crystal, functional, remark, reaction energy (each species adsorbed separately) [eV]
the reaction cyclo[C(C(CH3)2)CHCHC(CH3)CHCH]* → cyclo[C(C(CH2)(CH3))CHCHC(CH3)CHCH]* + H* on Ru(10-11), RPBE//rev-vdW-DF2, not checked against measurements, -0.49